r2SCAN+rVV10 predicts that PH3 on GaN(10-10) with every top Ga capped by one NH2 and every top N capped by one H (coverage 1.01 per nm², intact) has a minimum nonbonded P(ads)···N(surf) distance of 3.26 Å and a maximum adsorption-induced P–H bond length change of 0.006 Å.